DFT results

With LAK on r²SCAN geometries, we obtain for a Ga atom (bonded to 4 O; 2.93 Å from the defect) at interstitial H (charge +1; as a hydroxyl; nearest metals Ga at 2.3 Å, Zn at 2.6 Å, Zn at 2.7 Å, Ga at 2.9 Å and In at 3.1 Å) in low-density amorphous InGaZnO4 (5.53 g/cm³) (remark: such values missed their lab check; a learned potential made the glass; the sign means little, as η is near 1) a quadrupole coupling C_Q of ⁷¹Ga of -10.8 MHz.